First-principles data

compound  space group  case  theory  average outward displacement of the defect's nearest neighbors [angstrom]  maximum host-atom displacement [angstrom]
MgBi2Te4  R-3m  neutral Bi vacancy, 28-atom cell  r2SCAN+D3(BJ)  0.017  0.187
Pt3TeSSe4  P3m1, #156  neutral Te on the Se site (TeSe) (site 4 of 4), 36-atom cell  r2SCAN+D3(BJ)  0.041  0.131
manganese aluminum germanide (MnAlGe)  Pnma, #62  neutral Al vacancy (VAl), 24-atom cell  r2SCAN  -0.170  2.234
Rb2KAg3Sb2  R-3m  neutral Rb-on-K antisite, 32-atom cell  r2SCAN  0.005  0.013